{"compound": "YCuSi", "space_group": "P-6m2", "system": "neutral Cu-on-Y antisite, 36-atom cell", "method": "HSE06", "density of states within about 0.4 eV of the Fermi energy [states/eV per atom]": 0.435}